Calculated properties

Within r²SCAN, MgNi4In in F-43m (element: H) is found to have a mean hydrogen binding energy in the H-filled host of 0.12 eV.
NpNi4Zn in F-43m (element: H) was studied in r²SCAN, where its mean hydrogen binding energy in the H-filled host equals 0.04 eV.
Within r²SCAN, TiCu2 in Cmcm (element: H) is found to have a mean hydrogen binding energy in the H-filled host of 0.19 eV.
LuNi4In in F-43m (element: H) was studied in r²SCAN, where its mean hydrogen binding energy in the H-filled host equals 0.16 eV.